With hybrid DFT (HSE06), we obtain for NaLaPt2O6 (Pmn21) (wavelength: 193) a refractive index n at 193 nm from the HSE06 band structure of 1.69 and a double refraction at 193 nm calculated from HSE06 hybrid-functional bands of 0.165. With hybrid DFT (HSE06), we obtain for tetragonal tellurium dioxide (I41/amd, No. 141) (wavelength: 193) a refractive index n at 193 nm from the HSE06 band structure of 2.15 and a double refraction at 193 nm calculated from HSE06 hybrid-functional bands of 0.232.